Calculated properties

With r2SCAN+rVV10, we obtain for Ag2BaSb2 (#129) a reflectivity at 450 nm of 46 %, a reflectivity at 550 nm of 39 %, a reflectivity at 633 nm of 36 % and a reflectivity at 650 nm of 34 %.

Calculations on CaTe3O8 (C2/c) with r2SCAN with spin–orbit coupling yield an energy separation of the spin-split valence bands of 0.00 meV, a valence-band spin-splitting constant of 0.00 eV Å, a conduction-band spin splitting Δ_c of 0.00 meV and a conduction band spin splitting parameter α_c of 0.00 eV Å.

Calculations on Al2NiHo (#63) with r²SCAN yield a ⟨V_Bader⟩(Ho) of 16.9 Å3, a ⟨V_Bader⟩(Ni) of 26.3 Å3 and a ⟨V_Bader⟩(Al) of 13.2 Å3.

Calculations on Y2CeLi3S6 (#12) with r²SCAN yield an average volume per atom of 21.2 Å3/atom.

With r2SCAN+U, we obtain for CrAg2NaCl6 (#14) a width of the fully spin-polarized energy window below the VBM of 0.01 eV and a spin splitting between the conduction band edges of 1.24 eV.

Calculations on TaCr2Pt8 (Immm) with r²SCAN yield a formation enthalpy of -0.44 eV atom⁻¹.

With r²SCAN, we obtain for Al4PtCa2Ge2 (#139) a shear modulus of elasticity of 50.4 GPa, a Young's modulus of 124 GPa, a Poisson's ratio of 0.23, a crystal density of 4.89 g/cm3, a bulk modulus (K) of 76.1 GPa and an A_U of 0.17.

Calculations on Ni9ZrSb2 (#123) with r²SCAN yield a L* of 78, a CIE a* of 5, a CIELAB b* (+ yellow, − blue) of 4 and a C*_ab of 7.